When TiSn3S8 (R-3m) (+1% biaxial strain in the (11-20) plane) is calculated with PBEsol0, the calculated minimum direct band gap is 2.118 eV. We ran HSE06 on TlGaF6 (#148) and found that its CBM effective mass is 0.54 m_e. When Ni4AgPdSn8 (#12) is calculated with r2SCAN, the shortest Ag–X distance (X in the first shell) is 2.633 angstrom and the distance from Ag to its farthest first-shell neighbor is 2.886 angstrom. We ran HSE06 on SrTaO3 (#140) and found that its density of states within about 0.4 eV of the Fermi energy is 0.197 states/eV per atom.